DFT results

a V_N–H complex near the Si3N4/polar GaN interface (5.1 Å deep in a-Si3N4 on Ga-face GaN (0001), interface 1) was studied in HSE06 (remark: one site in one model; includes a wider rearrangement of the stack; its rebonding leaves an atom further out short of a bond; the passivant doesn't stay bonded at the defect; its depth differs with its charge; not checked against measurements), where its binding energy (positive if bound) relative to interstitial H 1.8 Å into the amorphous Si3N4 (Fermi level at the VBM of GaN) equals -2.34 eV.